First-principles data

a-InGaZnO4 (low density, 5.53 g/cc), In atom (bonded to 4 O; 3.69 Å from the defect) at an O vacancy holding one H (charge +1; as H on metal; the missing O was bonded to 1 In and 2 Zn; nearest metals Zn at 1.5 Å, Zn at 1.6 Å, In at 2.5 Å, Ga at 2.9 Å and Zn at 3.4 Å)
functional: r2SCAN
remark: not checked against measurements; a learned potential made the glass; without the cell's charged background, about 0.2 eV higher per unit of positive charge; with the core hole its sign may differ
initial-state In 1s binding energy relative to the average for indium in the defect-free film: 0.30 eV
In 1s binding energy shift in the initial-state approximation, relative to the same atom without the defect: 0.10 eV